DFT results

We ran GGA-PBEsol on CdHg3Te4 [I-42m, tetragonal] (+2% biaxial strain in the (100) plane) and found that its volume per atom is 34.8 A^3/atom.
We ran PET-OMat-S (machine-learned potential) on ZrNiSi3 [Cmmm] and found that its volume per atom is 15.1 A^3/atom.
When Ti3Ga4 [Immm] is calculated with SevenNet-l3i5 (machine-learned potential), the volume per atom is 16.4 A^3/atom.
We ran MACE-MPA-0 (machine-learned potential) on GeSi5 [P2/c, monoclinic] (+3% biaxial strain in the (001) plane) and found that its volume per atom is 21.5 A^3/atom.
When Cd2MgTe3 [C222, orthorhombic] (C222 order with 13% unlike pairs) is calculated with PET-MAD-S 1.6 (machine-learned potential), the volume per atom is 31.0 A^3/atom.
When Ti4PtS10 [C2/m] (+3% biaxial strain in the (001) plane) is calculated with r2SCAN+rVV10, the volume per atom is 20.0 A^3/atom.
We ran r2SCAN+D3(BJ) on O2SnZn [Imma, orthorhombic] and found that its volume per atom is 16.5 A^3/atom.
When Pb3HgTe4 [C2/c] (P1 order with 42% unlike pairs) is calculated with PET-OMat-S (machine-learned potential), the volume per atom is 35.3 A^3/atom.